{"compound": "aqueous [VO(OH)(H2O)4]²⁺", "system": "octahedral, singlet", "method": "ωB97M-V/SMD//B3LYP-D4 with no outer waters", "Wiberg bond index (WBI) of the V–oxo bond": 2.24, "Wiberg index for the vanadium–hydroxide bond": 1.22, "minimum V–water Wiberg bond order": 0.18, "highest WBI among the V–H2O bonds": 0.40}